DFT results

According to WC, tetragonal LaScSi (I4/mmm, #139) has an average DOS within approximately ±0.2 eV of the Fermi level of 1.276 states/eV per atom. At the r²SCAN level, the (10-10) surface of hexagonal ReB2 (P63/mmc) (7.6 Å film) shows an average DOS within approximately ±0.2 eV of the Fermi level of 0.286 states/eV per atom. At the r²SCAN level, the (110) gamma-CuTi-type AgZr surface (9.7 Å film) shows an average DOS within approximately ±0.2 eV of the Fermi level of 0.713 states/eV per atom. According to PW91, orthorhombic Al₂Ni (Immm, #71) has an average DOS within approximately ±0.2 eV of the Fermi level of 0.264 states/eV per atom and a Fermi velocity averaged over the Fermi surface of 7.876 10⁵ m/s. At the optB88-vdW level, the (110) tetragonal CoRuSi₂ surface (P4/mmm, #123) (8.1 Å film) shows an average DOS within approximately ±0.2 eV of the Fermi level of 0.401 states/eV per atom. According to r²SCAN+rVV10, the (010) surface of Mo3WSi8 (Immm) (7.8 Å film) has an average DOS within approximately ±0.2 eV of the Fermi level of 0.453 states/eV per atom. At the PBE level, a (101̄0)-oriented slab of As₂MnNb (about 9 Å thick, with Sn for the outermost As) shows an average DOS within approximately ±0.2 eV of the Fermi level of 0.827 states/eV per atom, a near-EF spin polarization of -15.80 % and a largest on-site spin moment of 3.282 Bohr magnetons. At the LDA level, the (001) tetragonal Cd surface (I4/mmm, #139) (13.1 Å film) shows an average DOS within approximately ±0.2 eV of the Fermi level of 0.461 states/eV per atom. At the LDA level, the (001) B1 SSc surface (12.9 Å film) shows an average DOS within approximately ±0.2 eV of the Fermi level of 0.523 states/eV per atom. At the PBEsol level, the (100) orthorhombic B₂Ru surface (Pmmn, #59) (8.5 Å film) shows an average DOS within approximately ±0.2 eV of the Fermi level of 0.289 states/eV per atom. At the PBE level, the (101̄0) trigonal CoCu surface (P3̄m1, #164) (4.3 Å film) shows an average DOS within approximately ±0.2 eV of the Fermi level of 0.830 states/eV per atom, a near-EF spin polarization of -64.87 % and a largest on-site spin moment of 1.746 Bohr magnetons. According to PBE, a (001)-oriented slab of CNb (about 11 Å thick) has an average DOS within approximately ±0.2 eV of the Fermi level of 0.375 states/eV per atom.